## GeCrTe3, 2D slab, in-plane εxx = εyy = +3.2%
LDA results
magnetic moment per atom: 0.60 μB/atom

## WTiV2O8 (#6)
WC results
magnetic moment per atom: 0.26 μB/atom

## Cu2FeO2F (#164)
PBE+U results
magnetic moment per atom: 0.82 μB/atom

## Fe5Co4Pd (#123), +2% (001) biaxial strain, out-of-plane dimension fixed
PBE results
magnetic moment per atom: 2.15 μB/atom